{"compound": "BeMgCd2Te4", "space_group": "P-42m", "system": "+0.8% biaxial strain in the (001) plane", "method": "DFT (PBEsol)", "calculated band gap [eV]": 1.5}
{"compound": "Al4Nb7Mo", "space_group": "I4/mmm", "method": "hybrid DFT (HSE06)", "calculated band gap [eV]": 0.0}
{"compound": "Rh2PdAuNi4Ge4", "space_group": "I4mm, tetragonal", "method": "hybrid DFT (HSE06)", "calculated band gap [eV]": 0.0}
{"compound": "CsRbLiInH6", "space_group": "P3m1, trigonal", "system": "-0.8% biaxial strain in the (0001) plane", "method": "DFT (PBEsol)", "calculated band gap [eV]": 1.5}
{"compound": "Tl2NaIrF6", "space_group": "Fm-3m, cubic", "method": "hybrid DFT (HSE06)", "calculated band gap [eV]": 3.6}
{"compound": "MoNi3Zn2", "space_group": "P4/mmm, tetragonal", "method": "rev-vdW-DF2", "calculated band gap [eV]": 0.0}
{"compound": "Cd6SSeTe4", "space_group": "P3m1, trigonal", "method": "DFT (r2SCAN)", "calculated band gap [eV]": 0.7}
{"compound": "Ni2CuAl2", "space_group": "P3m1, trigonal", "method": "hybrid DFT (HSE06)", "calculated band gap [eV]": 0.0}
{"compound": "Hg2Br3I", "space_group": "Cm, monoclinic", "method": "HSE06+D3", "calculated band gap [eV]": 3.1}
{"compound": "Au2InAlTe4", "space_group": "I-4, tetragonal", "method": "HSE12+SOC", "calculated band gap [eV]": 0.6}
{"compound": "BaCaIn2Al2Te8", "space_group": "P422, tetragonal", "system": "-3% biaxial strain in the (001) plane", "method": "hybrid DFT (HSE06)", "calculated band gap [eV]": 1.2}
{"compound": "AlB2P3", "space_group": "P3m1, trigonal", "method": "r2SCAN+rVV10", "calculated band gap [eV]": 0.4}